Simulation summary

| Compound | Symmetry | System | Method | Result |
|---|---|---|---|---|
| Pt$_2$NiCu$_3$ | P-3m1, #164 | biaxially strained by +1% in the (0001) plane | EAM (force field) | volume 13 Å³/atom |
| MnBi$_2$S$_4$ | R-3m, #166 | - | r2SCAN0 | computed band gap 2.3 eV |